Q: What does HSE03 give for UCoP2 (space group P4/nmm)?
A: The electronic density of states near the Fermi level (within about 0.2 eV) is 0.503 states/eV per atom, the spin polarisation near the Fermi level is 20.27 % and the largest local spin magnetic moment μ_spin is 1.586 μB.